hydroxylated bixbyite In2O3 (111) surface, bridging OH density 3.4 nm⁻², following replacement of 1.1 OH nm⁻² by Br, surface area of 1.78 nm² per cell by r²SCAN+rVV10 (remark: from a provisional projection) => mean Br-In ICOHP for added Br bonded to 2 In -2.61 eV, mean BO(Br–In) by ICOBI, added Br bonded to 2 In 0.40